crystal  symmetry  measured  functional  formation energy [eV per atom]
NbW2B4  Immm  -  r2SCAN  -0.5
Ni3AlO6  P21/m  -  r2SCAN  -1.5
corundum-type Mg4Ta2O9  -  -  r²SCAN+rVV10  -3.1
CsZnAlF6  Pnma  -  r2SCAN  -3.3
YCd2Sn  P4/mmm  -  r2SCAN  -0.5
BaOsB  P4/nmm  -  r2SCAN  -0.2
Sc15Mo8ReO48  Fmm2  -  HSEsol  -2.9
Zr5Ge3  P63/mcm  -  r2SCAN  -0.9
KNa3WO5  C2/m  -  r²SCAN+rVV10  -2.2
BiMnO3  C2/c  -  r²SCAN+rVV10  -1.7
Mn4Co5Zn  P4/mmm  -  r2SCAN  -0.1
ZrAg2Si2  I4/mmm  -  r2SCAN  -0.2
BaNi12B6  R-3m  -  r2SCAN  -0.3
Ga2Sb2Te5  C2/m  -  rev-vdW-DF2  -0.1
NaFe6Ge6  P6/mmm  -  r2SCAN  -0.1
CdGa2SnN4  I-42m  -  r2SCAN  -0.2
La4Ru2Cl  R-3m  -  r²SCAN+rVV10  -0.8
Y3Zn8  Immm  -  r2SCAN  -0.4
Lu(SeO3)F  P21/c  -  HSE06  -2.4
Zr4ON  I41md  -  r2SCAN  -1.7
AgMg2AlS4  I-42m  -  r²SCAN+rVV10  -1.3
AgGaTe2  I-42d  formation enthalpy -140.2 kJ/mol, or -0.3633 eV/atom  r²SCAN+rVV10  -0.3
MnFeGa  Pnma  -  r2SCAN  -0.2
HfTi2N3  Immm  -  PBEsol  -1.9